compound	system	theory	remark	result
amorphous In-Zn-O with In:Zn = 2:1	O atom (bonded to 3 In; 2.59 Å from the defect) at an O vacancy holding two H (charge 0; as two H on metals; the missing O was bonded to 4 In; nearest metals In at 1.7 Å, In at 2.4 Å, In at 2.4 Å, In at 2.8 Å and Zn at 3.7 Å)	LAK on r2SCAN geometries	such values missed their lab check; a learned potential made the glass; includes a lasting rearrangement of the glass	NQCC C_Q for ¹⁷O 3.99 MHz
amorphous In-Ga-O with In:Ga = 1:1	O atom (bonded to 2 In and 1 Ga at 1.91 to 2.12 Å) (the higher in coupling of 2 such), quenched structure 8, no defects	HSE06 on r2SCAN geometries	such values missed their lab check; a learned potential made the glass; the sign means little, as η is near 1	NQCC C_Q for ¹⁷O 4.15 MHz
a-In–Ga–Zn–O with cation ratio In:Ga:Zn = 1:4:1	O atom (bonded to 1 In and 2 Ga; 2.68 Å from the defect) at an O vacancy (charge 0; the missing O was bonded to 1 In and 2 Ga; nearest metals Ga at 1.8 Å, In at 1.8 Å, Ga at 2.6 Å, Ga at 3.3 Å and Ga at 3.3 Å)	HSE06 on r2SCAN geometries	such values missed their lab check; a learned potential made the glass	NQCC C_Q for ¹⁷O -4.60 MHz
amorphous In-Ga-O with In:Ga = 2:1	O atom (bonded to 3 In; 2.86 Å from the defect) at an O vacancy holding one H (charge +1; as H on metal; the missing O was bonded to 1 In and 2 Ga; nearest metals In at 1.6 Å, Ga at 1.9 Å, Ga at 3.2 Å, In at 3.2 Å and Ga at 3.3 Å)	r2SCAN	such values missed their lab check; a learned potential made the glass; includes a lasting rearrangement of the glass	NQCC C_Q for ¹⁷O 4.65 MHz; quadrupolar asymmetry parameter ηQ 0.33
a-InGaZnO4 (cooling rate 3 K/ps)	O atom (bonded to 1 Ga and 2 Zn; 3.61 Å from the defect) at an O vacancy holding one H (charge +1; as H on metal; the missing O was bonded to 2 In and 2 Zn; nearest metals Zn at 1.9 Å, In at 2.0 Å, Zn at 2.3 Å, In at 2.4 Å and Ga at 3.4 Å)	r2SCAN	such values missed their lab check; a learned potential made the glass	NQCC C_Q for ¹⁷O 5.05 MHz; quadrupolar asymmetry parameter ηQ 0.43
amorphous In-Ga-O with In:Ga = 1:5	O atom (bonded to 3 Ga; 3.70 Å from the defect) at interstitial H (charge -1; as H on metal; nearest metals Ga at 1.5 Å, In at 2.5 Å, Ga at 2.8 Å, Ga at 2.9 Å and Ga at 3.2 Å)	LAK on r2SCAN geometries	such values missed their lab check; a learned potential made the glass; usually not the lowest form at this charge	NQCC C_Q for ¹⁷O 5.13 MHz
amorphous In-Ga-O with In:Ga = 3:1	O atom (bonded to 2 In and 1 Ga; 3.22 Å from the defect) at an O vacancy holding one H (charge -1; as H on metal; the missing O was bonded to 3 In and 1 Ga; nearest metals In at 2.1 Å, In at 2.2 Å, Ga at 2.5 Å, In at 2.7 Å and In at 3.6 Å)	r2SCAN	such values missed their lab check; a learned potential made the glass; it may ionize in a larger cell; metals trap two of the electrons, and in HSE06 such forms are almost never as stable as charge +1	NQCC C_Q for ¹⁷O 5.14 MHz; quadrupolar asymmetry parameter ηQ 0.47
a-In–Ga–Zn–O with cation ratio In:Ga:Zn = 3:1:1	O atom (bonded to 3 In and 1 Zn at 2.02 to 2.25 Å), quenched structure 7, no defects	HSE06 on r2SCAN geometries	such values missed their lab check; a learned potential made the glass	NQCC C_Q for ¹⁷O 2.77 MHz
a-In–Ga–Zn–O with cation ratio In:Ga:Zn = 3:2:1	O atom (bonded to 2 In and 1 Zn; 3.98 Å from the defect) at interstitial H (charge +1; as a hydroxyl; nearest metals Zn at 2.4 Å, Ga at 2.5 Å, Zn at 2.5 Å, In at 2.9 Å and In at 3.1 Å)	LAK on r2SCAN geometries	such values missed their lab check; a learned potential made the glass	NQCC C_Q for ¹⁷O 4.03 MHz
a-In–Ga–Zn–O with cation ratio In:Ga:Zn = 2:3:1	O atom (bonded to 1 In and 2 Ga; 3.73 Å from the defect) at interstitial H (charge +1; as a hydroxyl; nearest metals Ga at 2.4 Å, Ga at 2.5 Å, Ga at 2.9 Å, Ga at 2.9 Å and In at 3.4 Å)	HSE06 on r2SCAN geometries	such values missed their lab check; a learned potential made the glass	NQCC C_Q for ¹⁷O 5.92 MHz
amorphous Ga-Zn-O with Ga:Zn = 2:1	O atom (bonded to 3 Ga at 1.84 to 1.91 Å), quenched structure 3, no defects	r2SCAN	such values missed their lab check; a learned potential made the glass	NQCC C_Q for ¹⁷O 4.84 MHz; quadrupolar asymmetry parameter ηQ 0.69
amorphous In-Zn oxide (In:Zn = 5:1)	O atom (bonded to 3 In and 1 Zn at 2.07 to 2.27 Å), defect-free, quenched sample 3	HSE06 on r2SCAN geometries	such values missed their lab check; a learned potential made the glass	NQCC C_Q for ¹⁷O 2.74 MHz